Computed values

Pb2CaTeO6 (space group R-3, No. 148); r²SCAN; ρ 7.84 g/cc; decomposition energy (negative if stable) 6 meV atom⁻¹; cohesive energy of the solid 4.43 eV per atom; vs measured: Pb2CaTeO6 (monoclinic): density = 7.888 g/cm³ (X-ray density)
Tl3SbS4 (space group I-43m, No. 217); r²SCAN+rVV10; ρ 6.36 g/cc; decomposition energy (negative if stable) 27 meV atom⁻¹; cohesive energy of the solid 3.13 eV per atom; vs measured: Tl3SbS4 (P1): density = 6.45 g/cm³ (X-ray density, X-ray diffraction)
RbPd4S2 (space group Cmmm); r²SCAN+rVV10; ρ 7.07 g/cc; decomposition energy (negative if stable) 34 meV atom⁻¹; cohesive energy of the solid 4.05 eV per atom; N(E_F) 0.78 per eV per atom
LiAc2O2(PO4) (space group P2/c); r²SCAN+rVV10; ρ 6.78 g/cc; decomposition energy (negative if stable) 36 meV atom⁻¹; cohesive energy of the solid 6.23 eV per atom
BiTeCl (space group P63mc); r²SCAN+D4; ρ 6.15 g/cc; decomposition energy (negative if stable) -32 meV atom⁻¹
TlIBr2 (space group R-3m, No. 166); r²SCAN+rVV10; ρ 6.04 g/cc; decomposition energy (negative if stable) 43 meV atom⁻¹; cohesive energy of the solid 2.19 eV per atom
Ag5TlTe4 (space group I-4m2, No. 119), spin polarisation off; r²SCAN; ρ 7.48 g/cc; cohesive energy of the solid 2.65 eV per atom; N(E_F) 0.471 per eV per atom
ScGe2 (scandium digermanide) (space group Cmcm, No. 63); r²SCAN; ρ 5.72 g/cc; decomposition energy (negative if stable) 21 meV atom⁻¹; cohesive energy of the solid 4.50 eV per atom; N(E_F) 0.37 per eV per atom